DFT results

Calculations on the gas-phase dissociation GeHMeCl2⁺ → GeHCl2⁺ + CH3 with ωB97M-V//ωB97X-D3(BJ) (remark: not checked against measurements) yield a 0 K dissociation energy of 0.97 eV.

Calculations on the gas-phase dissociation MnO2F⁺ (rearranged) → MnOF + O⁺ with ωB97M-V//ωB97X-D3(BJ) (remark: not checked against measurements; unsure, as CCSD(T) disagrees; spin-contaminated) yield a 0 K dissociation energy of 7.67 eV.

Calculations on the gas-phase dissociation EtC≡CEt⁺ → CH3CH2CCCH2⁺ + CH3 (parent molecule: 3-hexyne) with ωB97M-V//ωB97X-D3(BJ) (remark: not checked against measurements) yield a 0 K dissociation energy of 1.98 eV.

Calculations on the gas-phase dissociation ZnH(OtBu)⁻ → ZnH⁻ + OtBu with ωB97M-V//ωB97X-D3(BJ) (remark: not checked against measurements; the ion is at best metastable) yield a 0 K dissociation energy of 2.86 eV.

Calculations on the gas-phase dissociation GaMe(OtBu)⁺ → Ga(OtBu) + CH3⁺ with ωB97M-V//ωB97X-D3(BJ) (remark: not checked against measurements) yield a 0 K dissociation energy of 4.34 eV.

Calculations on the gas-phase dissociation ReH4⁻ → ReH3⁻ + H with ωB97M-V//ωB97X-D3(BJ) (remark: not checked against measurements) yield a 0 K dissociation energy of 2.92 eV.

Calculations on the gas-phase dissociation SiF2(NHtBu)⁻ → SiF2⁻ + NHtBu with ωB97M-V//ωB97X-D3(BJ) (remark: not checked against measurements) yield a 0 K dissociation energy of 3.82 eV.

Calculations on the gas-phase dissociation PH2(OtBu)⁺ → PH2⁺ + OtBu with ωB97M-V//ωB97X-D3(BJ) (remark: not checked against measurements) yield a 0 K dissociation energy of 4.66 eV.

With ωB97M-V//ωB97X-D3(BJ), we obtain for the gas-phase dissociation FeCpCl(CO)⁺ → FeCp(CO)⁺ + Cl (remark: not checked against measurements; a ground state's spin is unsure) a 0 K dissociation energy of 2.79 eV.

With ωB97M-V//ωB97X-D3(BJ), we obtain for loss of O⁺ from gas-phase VO(NH2)2⁺ leaving neutral V(NH2)2 (remark: not checked against measurements; unsure, as CCSD(T) disagrees) a 0 K dissociation energy of 12.15 eV.

Calculations on the gas-phase dissociation Ga(EtCp)Me⁺ → Ga(EtCp)⁺ + CH3 with ωB97M-V//ωB97X-D3(BJ) (remark: not checked against measurements) yield a 0 K dissociation energy of 2.91 eV.

With ωB97M-V//ωB97X-D3(BJ), we obtain for loss of Cl⁺ from gas-phase GeCl3Br⁺ leaving neutral GeCl2Br (remark: not checked against measurements) a 0 K dissociation energy of 5.89 eV.